crystal & symmetry & theory & result \\
\hline
Sn2InMg & P4/mmm, no. 123 & DFT-r2SCAN & mean atoms-in-molecules (AIM) basin volume for Mg 7.7 Å3; mean atoms-in-molecules (AIM) basin volume for In 25.6 Å3; mean atoms-in-molecules (AIM) basin volume for Sn 34.1 Å3 \\
CrCoRh4Ga2 & P4/mmm & DFT-r2SCAN & mean atoms-in-molecules (AIM) basin volume for Cr 9.5 Å3; mean atoms-in-molecules (AIM) basin volume for Co 10.4 Å3; mean atoms-in-molecules (AIM) basin volume for Rh 16.2 Å3; mean atoms-in-molecules (AIM) basin volume for Ga 10.9 Å3 \\